Simulation summary

[TPSS] titanium vanadium oxide TiVO4 [I-4m2]: average DOS within approximately ±0.2 eV of the Fermi level = 0.520 states/eV per atom, spin polarisation in the vicinity of the Fermi level = 97.20 %, largest atomic spin magnetic moment = 0.983 μB
[r²SCAN] yttrium cobalt phosphide Y2Co5P2 [P4/mmm], (001) in-plane biaxial strain of +3%: average DOS within approximately ±0.2 eV of the Fermi level = 0.654 states/eV per atom, spin polarisation in the vicinity of the Fermi level = -23.42 %, largest atomic spin magnetic moment = 1.501 μB